Calculated properties

Zn2O [R-3m, #166]
functional: DFT-r2SCAN
V/N: 12.9 Å^3/atom

TiGeMoO6 [P-421m]
functional: r²SCAN+U
remark: the magnetic order is undecided
magnetic moment per atom: 0.00 μ_B/atom

LaMn2Al2B [P4/mmm, #123]
functional: DFT-r2SCAN
formation energy per atom: -0.32 eV atom⁻¹

HfFe3Co4 [Im-3m, #229]
functional: DFT-r2SCAN
magnetic moment per atom: 1.85 μ_B/atom

Cr2RuSb6 [P21/c, #14]
functional: r²SCAN+rVV10
V/N: 22.2 Å^3/atom

YCo2Cu3 [Pmma, #51]
functional: DFT-r2SCAN
bulk elastic modulus: 122 GPa

GeSb2Se6 [P21/m]
functional: r²SCAN+rVV10
formation energy per atom: -0.21 eV atom⁻¹

Tl9BiTe6 [I4/m], (101) surface
functional: r²SCAN+rVV10
E_surf: 0.32 J/m²

AgSiTe2 [P-1, #2]
functional: r²SCAN+rVV10
calculated density: 5.67 g/cm3
energy relative to the most stable decomposition products: 30 meV/atom
cohesive energy: 3.31 eV atom⁻¹

ordered Sc0.6In0.4N [R-3m, #166]
functional: DFT-r2SCAN
formation energy per atom: -1.19 eV atom⁻¹

SrSc2O2 [I4/mmm, #139]
functional: DFT-r2SCAN
formation energy per atom: -2.46 eV atom⁻¹

FeTe (iron(II) telluride) [I-4m2, #119]
functional: r²SCAN+rVV10
computed bandgap: 0.56 eV

CoO(CO2)F [P4/nmm]
functional: r²SCAN+U+rVV10
calculated density: 3.19 g/cm3
energy relative to the most stable decomposition products: 183 meV/atom

MnGeSi2N5 [P21/c, #14]
functional: DFT-r2SCAN
calculated density: 4.17 g/cm3
cohesive energy: 5.28 eV atom⁻¹

VSe2O6 [P4cc, #103]
functional: r²SCAN+U+rVV10
calculated density: 4.20 g/cm3
energy relative to the most stable decomposition products: 7 meV/atom

AlAsS3 [C2/m, #12]
functional: r²SCAN+rVV10
calculated density: 3.03 g/cm3
energy relative to the most stable decomposition products: 50 meV/atom
cohesive energy: 3.87 eV atom⁻¹